{"compound": "CH3CHNCH3 adsorbed on Al-terminated Ni2Al3(10-11)", "method": "detailed balance with unit sticking on rev-vdW-DF2", "remark": "this method missed its lab check on binding energies", "log10 k_des (s⁻¹) at 200 °C": -5.6, "log10 k_des (s⁻¹) at 300 °C": -1.4, "log10 k_des (s⁻¹) at 400 °C": 1.4}
{"compound": "adsorbed AlHCl2 on Al-terminated NiAl(100)", "method": "detailed balance with unit sticking on optB88-vdW//rev-vdW-DF2", "remark": "the same calculation in rev-vdW-DF2 missed its lab check on binding energies", "log10 k_des (s⁻¹) at 200 °C": -10.4, "log10 k_des (s⁻¹) at 300 °C": -5.7, "log10 k_des (s⁻¹) at 400 °C": -2.4}